crystal  space group  case  method  N(E) within ~0.4 eV of E_F [states/eV per atom]
Hf3Ta2Ge3  P63/mcm  arsenic atom occupying a germanium lattice site, 1 of 12 replaced  DFT (r2SCAN)  0.520
CaPtAl4  Cmcm  -  HISS  0.249